Computed values

Compound  Symmetry  System  Method  Remark  Heat of formation [eV per atom]
Pb4Sn4Se2Te3S3  C2/m  -  PET-OMAD-S (machine-learned potential)  -  -0.41
CeRuSn  C2/m, monoclinic  -  N12  doubtful: it includes the strain energy of another functional's geometry  -0.67
Zr₂VTe₆  C2/m, monoclinic  2D sheet, 1 monolayer  r²SCAN+D3(BJ)  -  -0.72
Ag₂CdSiSSe₃  Cm, monoclinic  -  PET-OMat-S (machine-learned potential)  -  -0.38
Ta₇NbAu₄  I4mm, tetragonal  -  PET-MAD-S 1.6 (machine-learned potential)  -  -0.13
BaCuGe₃  I4mm, tetragonal  -  HSE06  doubtful: it includes the strain energy of another functional's geometry  -0.35
U₂CoPtSn  Pmc2₁, orthorhombic  -  MS0  doubtful  -0.24
Ti₃W₂Zn  P4/mmm, tetragonal  -  r2SCAN  -  -0.05
CoPd5Cu6Sn4  Fmmm  -  HSE06  doubtful  -0.36
Cd4S2TeSe  I-4  -  vdW-DF3-opt2  -  -0.57
Pt6CoAl2  Fmmm  -  PET-OMat-S (machine-learned potential)  -  -0.58
MgCd₄Zn₃S₈  Cm, monoclinic  -  SevenNet-l3i5 (machine-learned potential)  -  -0.78
TaAt₄  C2/m, monoclinic  -  r²SCAN+D3(BJ)  -  -0.56
LaPtGe2  Cmcm  -  HSE06  -  -1.07
ZrMoN₂  Pnma, orthorhombic  -  vdW-DF3-opt2  doubtful: it includes the strain energy of another functional's geometry  -1.36
ZrSn₃Se₈  P2/m, monoclinic  -  LDA  doubtful: it includes the strain energy of another functional's geometry  -0.52
TaNb2Se3  R32  -  MS2  doubtful: it includes the strain energy of another functional's geometry  -0.53
MgYPd4Sn2  R-3m  -  r2SCAN  -  -0.77
CsInVCl₆  P312, trigonal  -  LDA  not the ground state; doubtful: it includes the strain energy of another functional's geometry  -1.55
WInO4  Cmmm  -  HSE06  doubtful: it includes the strain energy of another functional's geometry  -1.77
CsRbBr2F2  I4mm  -  PET-MAD-S 1.6 (machine-learned potential)  -  -2.04
Bi4As4Se8TeS3  Pm  -  MS0  doubtful: it includes the strain energy of another functional's geometry  -0.13
Pb₃SnSSe₃  Cm, monoclinic  -  r2SCAN  -  -0.61
ZnCd₅SnO₈  Immm, orthorhombic  -  r2SCAN  -  -1.40